Simulation summary

Compound & Symmetry & Functional & Remark & Heat of formation [eV atom⁻¹] \\
\hline
VMoW$_2$S$_8$ & Pmm2, no. 25 & vdW-DF-C09 & doubtful: it includes the strain energy of another functional's geometry & -1.23 \\
ZrSnPb$_2$O$_6$ & Fm$\bar{3}$m, no. 225 & DFT (LDA) & doubtful: it includes the strain energy of another functional's geometry & -2.28 \\
ordered Sc$_{0.75}$Al$_{0.25}$N & P$\bar{6}$m2, no. 187 & DFT (LDA) & doubtful: it includes the strain energy of another functional's geometry & -2.02 \\
Al2NAs & P3m1 & PBE+D3(BJ) & - & -0.44 \\
NaMnAs & P4/nmm & revPBE & - & -0.44 \\
AsBrMg₂ & R3m & SevenNet-0+D3(BJ) (machine-learned potential) & - & -0.81 \\
MgPb$_2$S$_3$ & P$\bar{3}$m1, no. 164 & DFT-PBE & - & -0.79 \\
B$_4$NPAs$_2$ & R3m, no. 160 & DFT-PBE & - & 0.03 \\